{"compound": "Pb4SnSe4Te", "space_group": "Cm, monoclinic", "system": "Sn_Se^× center (site 2 of 4), 30-atom cell, from the pure elements", "method": "PBEsol", "formation energy [eV]": 2.47}
{"compound": "Sn12GeSiO16", "space_group": "P3m1", "system": "neutral Li interstitial, 30-atom cell, from the pure elements", "method": "MACE-MPA-0 (machine-learned potential)", "formation energy [eV]": -0.86}
{"compound": "Co3Ni5", "space_group": "Pmm2, orthorhombic", "system": "V_Co^× center (site 1 of 3), 32-atom cell, Co-rich", "method": "r2SCAN+rVV10", "remark": "doubtful: it includes the strain energy of another functional's geometry", "formation energy [eV]": 1.88}
{"compound": "AlGa", "space_group": "R-3m, rhombohedral", "system": "V_Al^× center, under -1.5% of biaxial strain in the (0001) plane ({111} on the underlying cubic axes), 32-atom cell, Al-rich", "method": "PBEsol", "formation energy [eV]": 0.21}
{"compound": "TiTaNb2Co12", "space_group": "R3m, rhombohedral", "system": "Co_Nb^× center (site 2 of 2), 48-atom cell, from the pure elements", "method": "r2SCAN", "remark": "doubtful: the cells may differ in a second way, such as a distortion that only some of them made, so their differences needn't come from the stated change", "formation energy [eV]": -1.14}
{"compound": "CoPt2Ni2", "space_group": "R3m, rhombohedral", "system": "O_i^× center, 35-atom cell, from the pure elements", "method": "r2SCAN+rVV10", "remark": "doubtful: it includes the strain energy of another functional's geometry", "formation energy [eV]": 3.08}
{"compound": "Ti4Nb4Rh", "space_group": "I4/mmm", "system": "neutral Nb-on-Ti antisite, 27-atom cell, from the pure elements", "method": "rSCAN", "remark": "doubtful: it includes the strain energy of another functional's geometry", "formation energy [eV]": 0.03}
{"compound": "La2YScO6", "space_group": "Pm, monoclinic", "system": "V_O^× center (site 6 of 6), 30-atom cell, from the pure elements", "method": "MS-PBEl", "remark": "doubtful: it includes the strain energy of another functional's geometry", "formation energy [eV]": 6.09}
{"compound": "HfZrTa2Te8", "space_group": "P-3m1", "system": "neutral Ta vacancy, 36-atom cell, from the pure elements", "method": "rVV10", "formation energy [eV]": 1.26}
{"compound": "Hf3MnIr2", "space_group": "P4/mmm", "system": "neutral Mn vacancy, 24-atom cell, from the pure elements", "method": "HSE06", "remark": "doubtful: it includes the strain energy of another functional's geometry", "formation energy [eV]": 0.46}
{"compound": "TaMo3S7Te", "space_group": "P3m1, trigonal", "system": "V_Mo^× center (site 1 of 3), 36-atom cell, from the pure elements", "method": "rMS-RPBEl", "remark": "doubtful: it includes the strain energy of another functional's geometry", "formation energy [eV]": 4.02}
{"compound": "SrCa3Zn", "space_group": "Cm, monoclinic", "system": "Zn_Sr^× center (12-fold site), 30-atom cell, from the pure elements", "method": "PET-OMAD-S (machine-learned potential)", "formation energy [eV]": 0.57}
{"compound": "YRhPt", "space_group": "Imma, orthorhombic", "system": "V_Rh^× center, 36-atom cell, from the pure elements", "method": "HSE06", "remark": "doubtful: it includes the strain energy of another functional's geometry", "formation energy [eV]": 2.20}
{"compound": "PdAl5", "space_group": "I4/mcm, tetragonal", "system": "N_i^× center, 48-atom cell, Al-rich", "method": "revTPSS", "remark": "doubtful: it includes the strain energy of another functional's geometry", "formation energy [eV]": -1.39}
{"compound": "Zr5Zn2Sn", "space_group": "Fmmm, orthorhombic", "system": "V_Sn^× center, 32-atom cell, from the pure elements", "method": "PBEsol", "formation energy [eV]": 4.04}
{"compound": "CaSn3Se4", "space_group": "Cmmm", "system": "neutral Sn vacancy (site 2 of 2), 32-atom cell, from the pure elements", "method": "PBEsol", "formation energy [eV]": 1.11}